When an H atom (neighbours Zn at 1.78 Å (which has 3 O), Zn at 1.85 Å (5 O), In at 2.28 Å (5 O); nearest O at 2.83 and 2.92 Å) at an O vacancy holding one H (charge +1; as H on metal; the missing O was bonded to 2 In and 2 Zn; nearest metals Zn at 2.0 Å, Zn at 2.0 Å, In at 2.1 Å, Zn at 3.2 Å and Ga at 3.3 Å) in melt-quenched amorphous InGaZnO4 (quench rate 270 K/ps) is calculated with r²SCAN (remark: such values missed their lab check, which had only other elements; a learned potential made the glass; includes a lasting rearrangement of the glass), the ²H quadrupole coupling constant C_Q is 0.037 MHz and the η_Q is 0.64.
When SiMe3Cl adsorbed on Ge(100)-(2×1), with one OH and one H on each dimer, and every OH on the same side of the row (associative (non-dissociative) adsorption at 0.78 nm⁻²) is calculated with RPBE-D3//r²SCAN+rVV10 (remark: not checked against measurements; at best metastable, as a reacted form is lower in r2SCAN+rVV10), the electronic adsorption energy ΔE_ads, exothermic negative is -0.45 eV.
We ran PBE0-D3(BJ) on r²SCAN+rVV10 geometries on one Kr atom in non-crystalline SiOCN with 11 atom % H (represented by Si40O40N18C10H14) (at the minimum-energy site of one simulation cell, centre 2.99 Å from the closest atom of the guest-free glass, closest contact Kr···H = 3.00 Å) (remark: not checked against measurements; the glass is a bond-switching model) and found that its dissolution energy (referenced to the free gas, negative if favorable) is -0.33 eV.
We ran PBE0-D3(BJ)/SMD//B3LYP-D4 on the aqueous cleavage of the Si-O bond of Si(CH3)3-OSi(OH)3 (a cluster model of a silylated oxide or low-k film) by HO2⁻ (keeping its O-O bond) (extra explicit waters: 3, etchant: 1 M, mechanism: associative) (remark: this method missed its lab check; in ωB97M-V/SMD it lies below a neighboring minimum, so is no barrier from that side) and found that its relative Gibbs energy of TS1 (Si-O formation, 25 °C, separated reactants taken as zero) is 58.1 kJ/mol.